First-principles data

| Crystal | Case | Functional | Remark | Result |
|---|---|---|---|---|
| amorphous TiO2 with 4.1 OH/nm² | reaction MoCl5 → MoCl4* + Cl* at a full inhibitor layer of bis(dimethylamino)dimethylsilane (bound by SiMe2(NMe2)2 + H* → SiC4H12N* + C2H7N; 2.0 per nm²), 1.46 nm² of surface per supercell | rev-vdW-DF2//r2SCAN+rVV10 | not checked against measurements; in the adsorbed product the ligand only bridges to the surface; one patch of a glass that a learned potential made | reaction energy (from the separated reactants to the adsorbed products) -0.54 eV |
| dissociation of adsorbed CH3OH into CH2OH* and H* on Si-terminated C54 TiSi2(111) | - | rev-vdW-DF2 | not checked against measurements | reaction energy (each species adsorbed separately) 0.19 eV |
| the reaction SiClCH3* → CH3* + SiCl* on Si-terminated IrSi(011) (axes b < a < c) | - | optB88-vdW//rev-vdW-DF2 | not checked against measurements | reaction energy (each species adsorbed separately) 0.16 eV |
| SiH3SiH2SiH2* → SiH3SiH2* + SiH2* on Si-terminated TaSi2(10-12) | - | optB88-vdW//rev-vdW-DF2 | not checked against measurements | reaction energy (each species adsorbed separately) -0.32 eV |
| RhF6* + Al* -> RhF5* + AlF* on Rh (111) | - | r2SCAN+rVV10//rev-vdW-DF2 | this method puts whole depositions too far uphill; the energy of spin polarization is rev-vdW-DF2's; the slab's lower magnetic state isn't used | reaction energy (each species adsorbed separately) -3.71 eV |
| Cl-terminated Si0.5Ge0.5(100)-(2×1) with one Cl per dimer atom | etch step (*Ge)SiCl3 → *GeCl + SiCl2(g) (SiCl2 leaving; once the site has reacted with 2 HCl), before its 2.03 and 2.43 Å bonds break, the reacting Si has bonded neighbors Cl at 2.03, 2.03, 2.04 Å and Ge at 2.43 Å, simulation cell area 1.22 nm² | HSE06-D3(BJ)//r2SCAN+rVV10 | r2SCAN+rVV10 missed its lab check on desorption; includes the strain of a crowded layer; may include the relief of strain in an etched pit; one random arrangement of the alloy | reaction energy (to the separated products) 2.02 eV; desorption energy of the gaseous product 0.54 eV |
| otherwise clean Si(001)-(2×1) surface | reaction GeH3* → GeH2* + H* (decomposition of an adsorbed fragment; the group's H moves to a surface Si atom that is bonded to its site, and its Ge atom bonds to a surface Si atom that is bonded to its site) at neighbouring atoms of two dimers in one row (Si-GeH3 and Si-H), slab model with a 2.36 nm² lateral cell | RPBE//r2SCAN+rVV10 | not checked against measurements; a state with two lone dangling bonds may have a lower, spin-polarized form; the path was followed in a higher electronic state | reaction energy -0.07 eV |
| reaction Ru(C6H6)(tmm)* → Ru(tmm)* + C6H6* on Ru(0001) | tmm: trimethylenemethane | rev-vdW-DF2 | this method puts whole depositions too far uphill | reaction energy (each species adsorbed separately) -2.85 eV |